DFT results

We ran MS2 on a (0001) slab of tantalum digermanide in P6$_{2}$22 (11.2 Å slab) and found that its density of states within about 0.2 eV of the Fermi energy is 0.699 states/eV per atom. We ran r2SCAN on a (0001) slab of MnCu$_{2}$ intermetallic in P-3m1 (12.5 Å slab) (remark: doubtful) and found that its density of states within about 0.2 eV of the Fermi energy is 1.079 states/eV per atom. We ran PBEsol on a (001) slab of Mn$_{2}$Fe$_{3}$ intermetallic in C2/m (8.8 Å slab) and found that its density of states within about 0.2 eV of the Fermi energy is 1.150 states/eV per atom, its degree of spin polarisation around E$_{F}$ is 27.24 % and its highest spin magnetic moment among all atomic sites is 3.298 Bohr magnetons. We ran rev-vdW-DF2 on a (110) film of RuIrSi2 (about 15 Å thick, with Co for the outermost Ru) and found that its density of states within about 0.2 eV of the Fermi energy is 0.503 states/eV per atom.